Relaxed structures from a DFT study of HCO adsorbed on Mo(110) precovered with 3.6 PF3 per nm²

They can include metastable forms and reference structures, such as a clean host or a free molecule. Learned potentials proposed many of the starting structures, and made any amorphous part.

A slab (CF12HMo64OP4), relaxed in rev-vdW-DF2 with the first 32 atoms held:
83
Lattice="10.9074 0 0 -3.6358 10.2836 0 0 0 22.5" pbc="T T F"
Mo 0 0 6
Mo 2.727 0 6
Mo 5.454 0 6
Mo 8.181 0 6
Mo -0.909 2.571 6
Mo 1.818 2.571 6
Mo 4.545 2.571 6
Mo 7.272 2.571 6
Mo -1.818 5.142 6
Mo 0.909 5.142 6
Mo 3.636 5.142 6
Mo 6.363 5.142 6
Mo -2.727 7.713 6
Mo 0 7.713 6
Mo 2.727 7.713 6
Mo 5.454 7.713 6
Mo 0.909 1.285 8.226
Mo 3.636 1.285 8.226
Mo 6.363 1.285 8.226
Mo 9.089 1.285 8.226
Mo 0 3.856 8.226
Mo 2.727 3.856 8.226
Mo 5.454 3.856 8.226
Mo 8.181 3.856 8.226
Mo -0.909 6.427 8.226
Mo 1.818 6.427 8.226
Mo 4.545 6.427 8.226
Mo 7.272 6.427 8.226
Mo -1.818 8.998 8.226
Mo 0.909 8.998 8.226
Mo 3.636 8.998 8.226
Mo 6.363 8.998 8.226
Mo 2.725 0.001 10.43
Mo 8.197 0.015 10.432
Mo 9.988 2.557 10.438
Mo 6.359 5.134 10.444
Mo 0.92 5.164 10.436
Mo 2.718 7.698 10.441
Mo 8.179 7.713 10.415
Mo 5.447 0.004 10.493
Mo 1.815 2.564 10.487
Mo 4.544 2.575 10.5
Mo 7.261 2.578 10.481
Mo -1.815 5.143 10.492
Mo 3.646 5.144 10.475
Mo -0.013 7.717 10.475
Mo 5.454 7.721 10.492
Mo -3.631 10.273 10.481
Mo 0.885 1.279 12.614
Mo 6.411 1.279 12.625
Mo 9.061 1.292 12.6
Mo 8.212 3.853 12.614
Mo -0.895 6.43 12.622
Mo 1.834 6.418 12.603
Mo 4.526 6.441 12.616
Mo 7.246 6.384 12.648
Mo 0.899 8.964 12.601
Mo 6.35 9.015 12.623
Mo 3.572 1.242 12.672
Mo 0.019 3.848 12.666
Mo 2.736 3.877 12.656
Mo 5.468 3.919 12.674
Mo -1.804 9.024 12.655
Mo 3.604 9.004 12.672
O 5.079 2.101 14.078
C 3.97 2.961 14.153
P 0.013 3.803 15.024
P 6.984 6.007 14.958
P 3.311 8.918 15.016
P -1.514 9.263 14.993
H 3.704 3.129 15.211
F 6.448 4.582 15.48
F 2.794 0.306 15.578
F 2.13 9.721 15.72
F 0.998 2.842 15.83
F 9.602 3.385 15.81
F 5.995 6.876 15.849
F 3.039 7.535 15.752
F -0.631 8.239 15.824
F 0.331 5.118 15.853
F 8.224 6.096 15.945
F -2.771 9.253 15.962
F 4.469 9.435 15.966

A slab (CF12HMo64OP4), relaxed in rev-vdW-DF2 with the first 32 atoms held:
83
Lattice="10.9074 0 0 -3.6358 10.2836 0 0 0 22.5" pbc="T T F"
Mo 0 0 6
Mo 2.727 0 6
Mo 5.454 0 6
Mo 8.181 0 6
Mo -0.909 2.571 6
Mo 1.818 2.571 6
Mo 4.545 2.571 6
Mo 7.272 2.571 6
Mo -1.818 5.142 6
Mo 0.909 5.142 6
Mo 3.636 5.142 6
Mo 6.363 5.142 6
Mo -2.727 7.713 6
Mo 0 7.713 6
Mo 2.727 7.713 6
Mo 5.454 7.713 6
Mo 0.909 1.285 8.226
Mo 3.636 1.285 8.226
Mo 6.363 1.285 8.226
Mo 9.089 1.285 8.226
Mo 0 3.856 8.226
Mo 2.727 3.856 8.226
Mo 5.454 3.856 8.226
Mo 8.181 3.856 8.226
Mo -0.909 6.427 8.226
Mo 1.818 6.427 8.226
Mo 4.545 6.427 8.226
Mo 7.272 6.427 8.226
Mo -1.818 8.998 8.226
Mo 0.909 8.998 8.226
Mo 3.636 8.998 8.226
Mo 6.363 8.998 8.226
Mo 8.197 0.018 10.428
Mo 9.986 2.558 10.437
Mo 6.358 5.134 10.44
Mo 0.917 5.163 10.436
Mo 2.717 7.701 10.444
Mo 8.18 7.711 10.416
Mo -0.906 10.282 10.435
Mo 5.447 0.004 10.493
Mo 1.815 2.562 10.489
Mo 4.544 2.574 10.501
Mo 7.261 2.58 10.479
Mo -1.814 5.143 10.49
Mo 3.644 5.143 10.474
Mo -0.014 7.717 10.478
Mo 5.455 7.719 10.493
Mo -3.631 10.272 10.479
Mo 0.883 1.283 12.606
Mo 6.408 1.274 12.63
Mo 9.057 1.296 12.599
Mo 8.206 3.857 12.616
Mo -0.896 6.427 12.627
Mo 1.825 6.416 12.598
Mo 4.526 6.439 12.612
Mo 7.25 6.388 12.646
Mo 0.897 8.961 12.617
Mo 6.351 9.019 12.619
Mo 3.575 1.239 12.678
Mo 0.01 3.847 12.669
Mo 2.737 3.878 12.652
Mo 5.474 3.915 12.668
Mo -1.797 9.025 12.658
Mo 3.602 9.009 12.665
O 5.101 2.131 14.082
C 3.969 2.96 14.149
P 0.067 3.729 15.027
P 7.041 6.123 14.98
P 3.377 8.783 15.001
P -1.634 9.47 14.976
H 3.697 3.131 15.205
F 3.03 0.298 15.502
F 6.041 5.024 15.582
F 3.515 7.359 15.706
F 2.012 9.186 15.721
F 1.166 2.86 15.79
F 9.729 3.155 15.827
F -2.883 9.991 15.811
F 0.273 5.051 15.88
F 8.283 5.729 15.886
F 6.547 7.33 15.89
F -1.197 8.334 15.991
F 4.342 9.578 15.973

A slab (CF12HMo64OP4), relaxed in rev-vdW-DF2 with the first 32 atoms held:
83
Lattice="10.9074 0 0 -3.6358 10.2836 0 0 0 22.5" pbc="T T F"
Mo 0 0 6
Mo 2.727 0 6
Mo 5.454 0 6
Mo 8.181 0 6
Mo -0.909 2.571 6
Mo 1.818 2.571 6
Mo 4.545 2.571 6
Mo 7.272 2.571 6
Mo -1.818 5.142 6
Mo 0.909 5.142 6
Mo 3.636 5.142 6
Mo 6.363 5.142 6
Mo -2.727 7.713 6
Mo 0 7.713 6
Mo 2.727 7.713 6
Mo 5.454 7.713 6
Mo 0.909 1.285 8.226
Mo 3.636 1.285 8.226
Mo 6.363 1.285 8.226
Mo 9.089 1.285 8.226
Mo 0 3.856 8.226
Mo 2.727 3.856 8.226
Mo 5.454 3.856 8.226
Mo 8.181 3.856 8.226
Mo -0.909 6.427 8.226
Mo 1.818 6.427 8.226
Mo 4.545 6.427 8.226
Mo 7.272 6.427 8.226
Mo -1.818 8.998 8.226
Mo 0.909 8.998 8.226
Mo 3.636 8.998 8.226
Mo 6.363 8.998 8.226
Mo 0.008 0.008 10.434
Mo 1.791 2.544 10.427
Mo 4.546 2.589 10.444
Mo -1.818 5.144 10.423
Mo 0.021 7.729 10.444
Mo 5.462 7.709 10.431
Mo -0.92 10.263 10.443
Mo 5.447 0.004 10.475
Mo 8.178 -0.001 10.485
Mo 7.255 2.557 10.457
Mo 9.984 2.574 10.484
Mo 0.908 5.129 10.499
Mo 3.633 5.149 10.472
Mo 6.37 5.145 10.476
Mo -2.721 7.711 10.487
Mo 2.736 7.705 10.502
Mo 0.887 1.264 12.587
Mo 3.6 1.272 12.632
Mo 6.351 1.319 12.645
Mo 9.126 1.298 12.603
Mo 0.017 3.829 12.639
Mo 2.692 3.775 12.649
Mo 5.412 3.903 12.629
Mo -0.896 6.409 12.644
Mo 7.248 6.42 12.648
Mo -1.827 8.983 12.613
Mo 0.904 8.965 12.622
Mo 3.607 9.049 12.609
Mo 6.357 8.966 12.646
Mo 8.114 3.816 12.674
Mo 4.603 6.411 12.672
Mo 1.82 6.464 12.681
C 3.809 4.797 14.15
O 3.264 6.112 14.232
P 7.592 3.053 14.813
P 3.53 0.742 14.92
P -0.63 5.944 14.928
P 5.62 8.948 14.864
F 6.752 1.613 15.007
H 4.219 4.493 15.128
F 3.989 9.022 15.095
F -0.029 4.504 15.356
F 0.766 9.801 15.488
F 2.167 0.298 15.622
F 6.635 3.841 15.821
F 0.348 6.801 15.838
F 5.832 7.717 15.842
F 8.676 2.666 15.911
F -1.848 5.92 15.947
F 5.965 10.083 15.912
F 3.967 1.796 16.021

A slab (CF12HMo64OP4), relaxed in rev-vdW-DF2 with the first 32 atoms held:
83
Lattice="10.9074 0 0 -3.6358 10.2836 0 0 0 22.5" pbc="T T F"
Mo 0 0 6
Mo 2.727 0 6
Mo 5.454 0 6
Mo 8.181 0 6
Mo -0.909 2.571 6
Mo 1.818 2.571 6
Mo 4.545 2.571 6
Mo 7.272 2.571 6
Mo -1.818 5.142 6
Mo 0.909 5.142 6
Mo 3.636 5.142 6
Mo 6.363 5.142 6
Mo -2.727 7.713 6
Mo 0 7.713 6
Mo 2.727 7.713 6
Mo 5.454 7.713 6
Mo 0.909 1.285 8.226
Mo 3.636 1.285 8.226
Mo 6.363 1.285 8.226
Mo 9.089 1.285 8.226
Mo 0 3.856 8.226
Mo 2.727 3.856 8.226
Mo 5.454 3.856 8.226
Mo 8.181 3.856 8.226
Mo -0.909 6.427 8.226
Mo 1.818 6.427 8.226
Mo 4.545 6.427 8.226
Mo 7.272 6.427 8.226
Mo -1.818 8.998 8.226
Mo 0.909 8.998 8.226
Mo 3.636 8.998 8.226
Mo 6.363 8.998 8.226
Mo 9.993 2.573 10.407
Mo 6.363 5.144 10.424
Mo 0.927 5.162 10.445
Mo -2.716 7.719 10.442
Mo -0.915 10.241 10.431
Mo 5.463 0.018 10.451
Mo 10.9 -0.001 10.474
Mo 1.816 2.558 10.479
Mo 4.549 2.573 10.48
Mo 7.269 2.584 10.5
Mo -1.816 5.14 10.488
Mo 3.64 5.142 10.48
Mo -0.01 7.694 10.455
Mo 2.721 7.718 10.484
Mo 5.454 7.715 10.48
Mo 4.525 10.272 10.451
Mo 3.554 1.239 12.64
Mo 0.925 1.278 12.604
Mo 0.036 3.843 12.642
Mo 2.781 3.869 12.649
Mo 8.217 3.872 12.622
Mo -0.889 6.415 12.611
Mo 1.824 6.408 12.62
Mo 4.541 6.416 12.614
Mo 7.266 6.399 12.645
Mo -1.834 8.98 12.604
Mo 6.364 8.996 12.59
Mo 6.378 1.28 12.665
Mo 9.032 1.26 12.671
Mo 5.442 3.893 12.675
Mo 0.914 8.974 12.652
Mo 3.628 9.031 12.665
C 4.097 2.652 14.147
O 5.519 2.505 14.211
P 8.723 0.415 14.831
P 0.216 8.992 14.885
P 0.27 3.83 14.985
P 6.874 6.249 14.971
H 3.709 2.928 15.142
F 3.957 9.514 15.094
F -1.374 9.189 15.195
F 5.427 6.609 15.561
F 1.468 4.631 15.676
F 7.011 4.852 15.715
F 6.227 9.931 15.65
F 0.523 2.454 15.754
F 0.374 7.708 15.809
F -0.876 4.361 15.946
F 0.722 10.05 15.949
F 8.236 1.319 16.041
F 7.709 7.105 16.005

A slab (CF12HMo64OP4), relaxed in rev-vdW-DF2 with the first 32 atoms held:
83
Lattice="10.9074 0 0 -3.6358 10.2836 0 0 0 22.5" pbc="T T F"
Mo 0 0 6
Mo 2.727 0 6
Mo 5.454 0 6
Mo 8.181 0 6
Mo -0.909 2.571 6
Mo 1.818 2.571 6
Mo 4.545 2.571 6
Mo 7.272 2.571 6
Mo -1.818 5.142 6
Mo 0.909 5.142 6
Mo 3.636 5.142 6
Mo 6.363 5.142 6
Mo -2.727 7.713 6
Mo 0 7.713 6
Mo 2.727 7.713 6
Mo 5.454 7.713 6
Mo 0.909 1.285 8.226
Mo 3.636 1.285 8.226
Mo 6.363 1.285 8.226
Mo 9.089 1.285 8.226
Mo 0 3.856 8.226
Mo 2.727 3.856 8.226
Mo 5.454 3.856 8.226
Mo 8.181 3.856 8.226
Mo -0.909 6.427 8.226
Mo 1.818 6.427 8.226
Mo 4.545 6.427 8.226
Mo 7.272 6.427 8.226
Mo -1.818 8.998 8.226
Mo 0.909 8.998 8.226
Mo 3.636 8.998 8.226
Mo 6.363 8.998 8.226
Mo 5.466 0.018 10.45
Mo 9.99 2.571 10.407
Mo 6.366 5.145 10.43
Mo 0.923 5.163 10.44
Mo -2.713 7.729 10.441
Mo 4.532 10.268 10.444
Mo 10.903 0.001 10.48
Mo 1.81 2.562 10.483
Mo 4.543 2.577 10.486
Mo 7.275 2.583 10.485
Mo -1.818 5.139 10.486
Mo 3.639 5.149 10.479
Mo -0.013 7.698 10.456
Mo 2.72 7.716 10.479
Mo 5.452 7.716 10.486
Mo -0.905 10.263 10.465
Mo 0.91 1.273 12.607
Mo 6.368 1.255 12.62
Mo 0.015 3.839 12.648
Mo 5.454 3.873 12.643
Mo 8.192 3.862 12.631
Mo -0.9 6.403 12.604
Mo 1.812 6.403 12.627
Mo 4.516 6.437 12.617
Mo 7.263 6.388 12.635
Mo -1.843 8.993 12.622
Mo 0.908 8.955 12.644
Mo 6.359 8.999 12.592
Mo 3.572 1.267 12.659
Mo 9.022 1.258 12.674
Mo 2.739 3.868 12.667
Mo 3.627 9.026 12.672
O 5.199 2.253 14.112
C 3.963 2.924 14.176
P 8.673 0.425 14.83
P 6.636 6.218 14.889
P 0.179 8.967 14.858
P 0.162 3.838 14.997
F -1.442 9.038 15.131
F 3.938 9.481 15.076
H 3.704 3.117 15.232
F 5.088 6.53 15.288
F 1.29 4.698 15.73
F 6.696 4.832 15.675
F 6.168 9.999 15.707
F 0.452 2.479 15.781
F -1.047 4.313 15.914
F 0.416 7.752 15.853
F 0.546 10.121 15.885
F 8.096 1.323 16.009
F 7.276 7.107 16.029
